Task: estimate the r2SCAN with HSE06 band edges result for a tellurium-for-antimony substitution (Te_Sb) in IrSb2 (space group P21/c) (site 4e at 0.16 0.64 0.32) (remark: further charges may be stable).
Answer: E(1+/1-) - E_VBM 0.55 eV and E_CBM - E(1+/1-) 0.21 eV